When Co2Ni4Pd3 (C2/m) is calculated with r²SCAN, the elastic modulus c11 is 256 GPa, the elastic modulus c12 is 174 GPa, the elastic modulus c13 is 152 GPa, the elastic modulus c22 is 235 GPa, the elastic modulus c23 is 195 GPa and the elastic modulus c33 is 259 GPa.
We ran r²SCAN on WTeO₆ (Fm3̄m, no. 225) and found that its cell volume per atom is 13.4 Å³/atom.
We ran r²SCAN on TiVCP (P3̄m1, no. 164) (remark: metallic, and in good metals electrons carry most of the heat) and found that its bulk-to-shear modulus ratio is 1.42, its P-wave velocity VP is 9.13 km s⁻¹, its shear wave velocity is 5.50 km s⁻¹, its Debye velocity is 6.08 km s⁻¹, its Debye temperature θD is 796 K and its minimum lattice contribution to the thermal conductivity is 2.2 W/m-K.
When CsZnAlF₆ (Imma, no. 74) is calculated with r²SCAN, the calculated band gap is 5.87 eV.
When CrCoRh₂ (I4/mmm, no. 139) is calculated with r²SCAN, the compression modulus is 193 GPa.
When C₁₁H₁₃BrN₂O₂ (P2₁, no. 4) is calculated with r2SCAN+rVV10, the electron effective mass mn* (density of states) is 4.1 m0, the effective conduction band density of states (300 K) is 2.1e+20 per cm³, the energy of the next conduction band above the lowest one is 0.00 eV, the hole effective mass mh* is 7.6 m0, the m*_DOS,h is 14 m0 and the effective density of states at the valence band edge at 300 K is 1.3e+21 per cm³.
We ran r²SCAN on Hf₂CoIn (C2/m, no. 12) and found that its imaginary part of the interband dielectric function at 3 eV is 15 and its imaginary part of the interband dielectric function at 5 eV is 11.
When RbNaMo₃O₁₀ (Pnma, no. 62) is calculated with r²SCAN, the splitting of the top two valence bands is 0.00 eV.
We ran r2SCAN+SOC on K₄Ca(CN₂)₃ (Im3̄m, no. 229) and found that its spin-orbit splitting energy Δ0 of the valence band is 0.013 eV, its spin splitting of the valence band is 0.00 meV, its spin-splitting coefficient αVB is 0.00 eV Å, its conduction-band spin splitting is 0.00 meV and its conduction band spin splitting parameter αc is 0.00 eV Å.
We ran r²SCAN on Ca5Ag2 (C2/c) and found that its shortest Ca–Ag bond length is 3.05 Å.
We ran r2SCAN+rVV10 on C12H12N2 (P-1) and found that its splitting of the top two valence bands is 0.00 eV.
We ran r2SCAN+rVV10 on Ag(HF₂)F₃ (P1̄, no. 2) and found that its me* along a is 0.14 m0 and its conduction-band effective mass at 18° from the normal to the (001) plane is 25 m0.
We ran r²SCAN on Ni₁₄GaSi (P4/mmm, no. 123) and found that its Vzz at the Ga nucleus is -0.29 ×10²¹ V/m², its electric field gradient asymmetry η at the gallium nucleus is 0.00, its Ga quadrupolar coupling constant CQ (absolute value) is 1.20 MHz, its highest ν_NQR(Ga) is 0.601 MHz, its Vzz at the Si nucleus is -0.26 ×10²¹ V/m² and its electric field gradient asymmetry η at the silicon nucleus is 0.00.
When the 99Ru Mössbauer effect in MgRu₂Sn (P4/mmm, no. 123) is calculated with r²SCAN, the δIS (Ru, rel. to Ru metal) is -0.63 mm/s, the Ru quadrupole coupling constant is -0.08 mm/s, the Vzz at the Ru nucleus is -1.07 ×10²¹ V/m² and the electric field gradient asymmetry η at the ruthenium nucleus is 0.36.
When Mg₂PdBi₂ (Ibam, no. 72) is calculated with r²SCAN, the calculated band gap is 0.00 eV.
When RbNa2ScBr6 (R3) is calculated with r²SCAN, the r2SCAN band gap without spin-orbit coupling is 3.76 eV.